Ag2CdSnS4 in Pc, N on S's site, site 2a at 0.86 0.18 0.5, in the growth that favours it most by r²SCAN+rVV10 with HSE06 band edges -> formation energy E_f of the defect with charge +1 for a Fermi level at the top of the valence band 4.42 eV, formation energy E_f of the defect with charge 0 for a Fermi level at the top of the valence band 3.60 eV, formation energy E_f of the defect with charge -1 for a Fermi level at the top of the valence band 4.46 eV
tetragonal magnesium fluoride, Mg-site Al, growth conditions most conducive to defect formation by r²SCAN with HSE06 band edges (remark: further charges may be stable) -> defect formation energy with E_F halfway between the VBM and CBM -1.42 eV